Task: estimate the r2SCAN on HSE06 geometries result for a Mg(Si) center in 3C-SiC (3C, q = 0, S = 1, ~C_3v).
Answer: net spin on all the C atoms 1.86 electrons, net spin on all the Mg atoms 0.10 electrons and net spin on all the Si atoms 0.04 electrons